{"compound": "Sc3Ga2Al2N7", "space_group": "R3m", "system": "+2.4% uniaxial strain along [11-20]", "method": "hybrid DFT (HSE06)", "remark": "doubtful", "average electron effective mass [mₑ]": 0.45}
{"compound": "Bi₇O₅F₁₁", "space_group": "C2", "method": "DFT (PBEsol)", "remark": "doubtful", "average electron effective mass [mₑ]": 0.97}
{"compound": "ZnCd₅S₂Te₄", "space_group": "Cm", "system": "+3% biaxial strain in the (001) plane, other dimensions held", "method": "DFT (r2SCAN)", "average electron effective mass [mₑ]": 0.10}
{"compound": "SiGeS₄", "space_group": "I4̄", "system": "-3% biaxial strain in the (100) plane", "method": "MS1", "average electron effective mass [mₑ]": 0.90}
{"compound": "Sr₂Ca₂AsBiO", "space_group": "I4mm", "method": "DFT (r2SCAN)", "average electron effective mass [mₑ]": 0.23}
{"compound": "Sc₂SSe₂", "space_group": "Immm", "method": "SCAN", "average electron effective mass [mₑ]": 0.46}
{"compound": "CSe₂", "space_group": "Pbcn", "method": "vdW-DF2", "remark": "doubtful", "average electron effective mass [mₑ]": 1.43}
{"compound": "Pb3Hg5S7Se", "space_group": "P3m1", "method": "DFT (r2SCAN)", "remark": "doubtful: the gap is so narrow that the bands may be inverted", "average electron effective mass [mₑ]": 0.08}
{"compound": "Zn₅Cd₂S₇", "space_group": "R3m", "method": "DFT (r2SCAN)", "average electron effective mass [mₑ]": 0.18}
{"compound": "NbScO₄", "space_group": "Cmmm", "system": "-0.8% uniaxial strain along [100]", "method": "HLE16", "average electron effective mass [mₑ]": 0.97}
{"compound": "Hf₂TeOH₂Br₂", "space_group": "Pm", "method": "rev-vdW-DF2", "average electron effective mass [mₑ]": 0.75}
{"compound": "NaAgGa2S4", "space_group": "I-42m", "method": "DFT (PBEsol)", "average electron effective mass [mₑ]": 0.20}